Calculated properties

## the reaction MoO(OH)Br2* → MoO2Br2* + H* on Mo(321)
optB88-vdW//rev-vdW-DF2 results
remark: this method puts whole depositions too far uphill
reaction energy (each species adsorbed separately): -1.05 eV

## dissociation of adsorbed Ru(cyclo[C(CHCH3)CHCHCHCHCH])(CH2CHCHCH2) into Ru(CH2CHCHCH2)* and cyclo[C(CHCH3)CHCHCHCHCH]* on Ru(10-11)
r2SCAN+rVV10//rev-vdW-DF2 results
remark: this method puts whole depositions too far uphill; a bond is so stretched that an adsorbate may be little more than its pieces
reaction energy (each species adsorbed separately): -0.37 eV

## a-SiO2 (4.1 OH/nm²), reaction O-H* + SiMe2Cl2 → O-SiMe2Cl* + HCl (SiMe2Cl2 = dichlorodimethylsilane), cell footprint 1.45 nm²
HSE06-D3(BJ)//r2SCAN+rVV10 results
remark: not checked against measurements; one patch of a glass that a learned potential made; the reference surface relaxed to a lower form; the slab has a lower form
reaction energy (from the separated reactants to the adsorbed products): -0.69 eV
reaction energy (from the separated reactants to the separated products): -0.42 eV
desorption energy of the gaseous product: 0.27 eV